Q: What does r²SCAN give for BaCa2Mg6N6 (space group P-31m)?
A: The energy of formation is -0.86 eV/atom.

Task: estimate the BEEF-vdW against the same mixture relaxed again result for Ta7V7MoPoO40 (space group Cm) (compare: mixture).
Answer: energy in BEEF-vdW above the mixture of its competing phases 24 meV per atom

Task: estimate the G0W0@r2SCAN (with r2SCAN's spin-orbit coupling added) result for PbAs2O6 (space group C2/c).
Answer: calculated least direct gap by G0W0 with spin-orbit coupling 5.18 eV and calculated excess of the least direct gap over the band gap by G0W0 with spin-orbit coupling 0.00 eV

Task: estimate the r²SCAN result for Ag2TaNiSe4 (space group P-42m).
Answer: shear modulus 12 GPa and Young's modulus 32 GPa

Q: What does r2SCAN+U give for Co2Ti3O8 (space group R-3m)?
A: The volume is 11.3 Å³/atom.

Q: What does r2SCAN+U give for Ba16SrCu8Te7O48 (space group P4/mmm)?
A: The bulk modulus is 109 GPa.

Q: What does r²SCAN give for Ti2V2GaAlC2 (space group P-6m2)?
A: The volume is 12.6 Å³/atom.

Q: What does HSE06+D3 give for CaLaPTe (space group R3m)?
A: The energy of formation is -1.81 eV/atom.

Q: What does HSE06 give for Ca3PbSe4 (space group P2/c)?
A: The calculated band gap is 3.21 eV.

Q: What does r²SCAN give for Nb29Se6S4 (space group C2/m)?
A: The mean surface energy of the equilibrium shape is 0.72 J/m², the share of the equilibrium shape on its main form of face is 64 %, the flatness of the equilibrium shape is 4.26, the elongation of the equilibrium shape is 1.04, the sphericity of the equilibrium shape is 0.65 and the formation energy of a 5 nm particle is -0.358 eV per atom.

Q: What does r2SCAN+rVV10 give for the (2 0 1) surface of Tl2CuTaTe4 (space group C2/c)?
A: The surface energy is 0.24 J/m2.

Task: estimate the HSE06 result for RaSnO3 (space group P6_3/mmc).
Answer: calculated band gap 3.33 eV